Computed values

Al2 C2 Nb1 Ti3 (space group P-6m2, hexagonal); PBE (remark: doubtful: it includes the strain energy of another functional's geometry); energy relative to the P3m1 order -0.382 meV/atom
YInAlN3 (space group P-3m1), P-3m1 order with 33% unlike pairs; PBEsol (remark: doubtful: it includes the strain energy of another functional's geometry); energy relative to the P3m1 order 2.537 meV/atom
In4 S3 Se1 (space group P-6m2, hexagonal); revPBE+D3(BJ) (remark: doubtful: it includes the strain energy of another functional's geometry); energy relative to the P3m1 order 0.069 meV/atom
Hf5 S2 Se8 (space group P-3m1, trigonal), ordered P-3m1 structure with 20% unlike-atom pairs; r2SCAN (remark: doubtful: it includes the strain energy of another functional's geometry); energy relative to the P3m1 order -0.005 meV/atom